barite-type potassium fluoborate(100) slab, 8.6 Å thick by HSE06 → IP 10.04 eV
Pb₃SSeTe (C2/m, no. 12), (100) face, 13.0 Å thick film by PBEsol → calculated band gap 0.50 eV
Lu3Sc3Ru4Al2 (I4/mmm) by PET-OMAD-S (machine-learned potential) → transverse acoustic velocity v<sub>T</sub> in polycrystalline form 2.564 km/s, Debye characteristic temperature from elastic data 324.8 K
Sb<sub>2</sub>Ga<sub>2</sub>STe<sub>3</sub>Se<sub>2</sub> (Cm, No. 8) by r²SCAN+D3(BJ) → calculated band gap 0.00 eV
TcCaF<sub>6</sub> (Fm-3m, No. 225) by PBEsol → atomic volume 18.0 Å³ per atom
Ag4Mn3Te8 (R-3m), Cr substituting for Mn, 1 in 6 by r²SCAN+rVV10 → DOS near E<sub>F</sub> (about ±0.4 eV) 0.472 states/eV per atom, spin polarization near E<sub>F</sub> 40.15 %, net spin magnetization integrated over the cell 20.79 μ_B, largest single-site spin moment (m<sub>max</sub>) 4.122 μ_B
Ag<sub>4</sub>LiNaK<sub>2</sub>I<sub>8</sub> (P222, No. 16) by PET-OMAD-S+D3(BJ) (machine-learned potential) (remark: doubtful: the cell and its end members may not have kept one structure) → ΔE<sub>mix</sub> vs. I222 KLiAg<sub>2</sub>I<sub>4</sub> and I222 KNaAg<sub>2</sub>I<sub>4</sub> 7.091 meV per atom
Co<sub>2</sub>Fe<sub>3</sub>Mn<sub>2</sub> (C2/m, No. 12) by PBEsol → bulk modulus B 222 GPa
TaHfVC<sub>3</sub> (I4mm, No. 107) by r²SCAN+D3(BJ) → DOS near E<sub>F</sub> (about ±0.2 eV) 0.466 states/eV per atom
Cr<sub>4</sub>Mo<sub>3</sub>V<sub>2</sub>(10-10) slab (P-3m1, No. 164), 3.6 Å thick by HSEsol → calculated band gap 0.00 eV
LuAgTe2 (P-421m), (100) surface, 6.9 Å film by r²SCAN+SOC → IP 5.65 eV
Zr<sub>3</sub>GeO<sub>8</sub> (I-42m, No. 121), Rh-on-Zr substitution (Rh<sub>Zr</sub>) (8-fold site), on 1 of 6 sublattice sites by optB86b-vdW → net spin magnetization integrated over the cell 1 μ_B, largest single-site spin moment (m<sub>max</sub>) 0.562 μ_B